DFT results

compound, symmetry, system, theory, remark, result
Y2Al3Si2, C2/m, -, r2SCAN, -, elastic Debye temperature 524.7 K
monoclinic Si2CO6, C2, "ε_biax = +1.5% in the (001) plane, all other strains zero", PBEsol, -, "energy relative to the unstrained cell 2.065 meV/atom; mean in-plane stress, positive in tension 2.655 GPa"
trigonal Li2SnF6, P321, ε_biax = -1% in the (10-10) plane, HSE06, doubtful: the cell isn't fully relaxed, "computed smallest direct gap 8.036 eV; hole mass (harmonic mean over directions) 9.227 m_e; energy relative to the unstrained cell 0.489 meV/atom; mean in-plane stress, positive in tension -0.668 GPa"
tetragonal Fr2AsOF5, I4mm, [110] axis strained uniaxially by -2.4%, PBEsol, -, volume 21.1 Å³ per atom
trigonal TiSi3NbC5, P3m1, [0001] axis strained uniaxially by +1%, r2SCAN, -, lattice constant a 3.176 Å; lattice constant c 13.44 Å; density 4.030 g/cm³; mean distance to the nearest neighbour 1.938 Å; shortest distance from Nb to its first shell of neighbours 2.023 Å; longest distance from Nb to its first shell of neighbours 2.187 Å
Ta3B2, P4/mbm, -, PBEsol, -, bulk modulus 276 GPa
trigonal Ca2SeF2, P-3m1, -, PBEsol, -, volume 18.1 Å³ per atom
orthorhombic Bi2TeO6, Cmce, ε_biax = -1% in the (100) plane, MACE-MPA-0+D3(BJ) (machine-learned potential), -, "energy relative to the unstrained cell 1.866 meV/atom; mean in-plane stress, positive in tension -2.202 GPa"
tetragonal Cd3HgS3Se, P4/mmm, -, sX-LDA, -, computed band gap 0.00 eV
Ag2Te3, Fdd2, -, MACE-MPA-0 (machine-learned potential), -, shear modulus (Hill average) 6.15 GPa; Young's modulus (Hill average) 16.98 GPa; Poisson's ratio (Hill average) 0.380; longitudinal speed of sound in a polycrystal 2.260 km/s; transverse speed of sound in a polycrystal 0.995 km/s; elastic Debye temperature 105.3 K
cubic Ba2IrPtSe6, Fm-3m, at a pressure of 6 GPa, PET-MAD-S 1.6 (machine-learned potential), -, volume 24.1 Å³ per atom
Ca4Au2O, P21/m, -, MACE-MPA-0 (machine-learned potential), -, formation energy -1.30 eV per atom
monoclinic CsCr5Se8, C2/m, at a pressure of 1 GPa, PBEsol+DMFT, -, largest lasting moment of a d shell in the paramagnet 3.198 μB; largest instantaneous moment of a d shell 3.409 μB
monoclinic CaSbO3, C2/m, in the SrSbO3 lattice, LDA, -, hole mass (harmonic mean over directions) 1.204 m_e
hexagonal Pt2In, P63/mmc, at a pressure of 15 GPa, HSE06, -, volume 15.7 Å³ per atom
La3SeO3, R-3, -, PBEsol, doubtful: the gap is so narrow that the bands may be crossed or inverted, computed smallest direct gap 0.328 eV
triclinic C26H34N4, P-1, -, HSE06+D3, doubtful, mean electron effective mass 2.32 electron masses
rhombohedral Hf2AlN, R-3m, in the Hf2GaN lattice, LDA, -, density of states within about 0.2 eV of the Fermi level 0.327 states/eV per atom; mean Fermi velocity 5.404 10⁵ m/s
Na3TaO4, I-42m, -, PBEsol, doubtful, hole mass (harmonic mean over directions) 6.274 m_e
rhombohedral W2CoAl3, R-3m, "ε_biax = +3% in the (0001) plane, all other strains zero", MGGAC, -, density of states within about 0.2 eV of the Fermi level 0.301 states/eV per atom
monoclinic YAlCl6, C2, -, r2SCAN+D3(BJ), -, volume 25.8 Å³ per atom
orthorhombic Cu2CaGeTe4, Fmm2, -, HSE06, -, computed band gap 1.26 eV
triclinic C18H12P4, P-1, at a pressure of 3 GPa, r2SCAN+D3(BJ), -, computed smallest direct gap 0.271 eV
tetragonal HgCoC4N4Se4, I-4, "ε_biax = +1.6% in the (001) plane, all other strains zero", LDA, -, net magnetic moment 0.21 μB per atom
hexagonal Al4SiC4, P63mc, ε_biax = -2% in the (0001) plane, PBEsol, -, mean electron effective mass 0.33 electron masses
tetragonal CdPb3Se4, I-42m, -, WC, doubtful: it includes the strain energy of another functional's geometry, formation energy -0.31 eV per atom
monoclinic InGaAl4Sb4P2, Cm, -, revM11, -, computed smallest direct gap 5.544 eV
orthorhombic GeSiO4, Fdd2, [001] axis strained uniaxially by -1.5%, MS0, -, mean electron effective mass 0.50 electron masses
tetragonal RbCuC2, P42/mmc, -, WC, -, mean electron effective mass 0.45 electron masses
Sr2CdGeN, P21/m, -, HSE06, -, elastic Debye temperature 270.2 K
cubic TiMn2, Fd-3m, parallel spins, LDA, -, density of states within about 0.2 eV of the Fermi level 1.628 states/eV per atom; largest spin moment on one atom 0.009 μB
cubic V3Ag, Pm-3m, at a pressure of 7.5 GPa, r2SCAN+rVV10, -, volume 13.7 Å³ per atom